crystal & theory & remark & step-descent barrier by hopping, from the upper step edge [eV] & energy barrier for an adatom at the upper step edge to descend by exchange with a step-edge atom [eV] \\
\hline
a single Rh adatom at an A step (with a square microfacet), with In in every second site of its edge, of Rh(111) & r2SCAN+rVV10 & this method missed its lab check on barriers; the program warned about an electronic state; the slab's magnetism may be an artefact; the added element's arrangement is assumed & 0.886 & 0.148 \\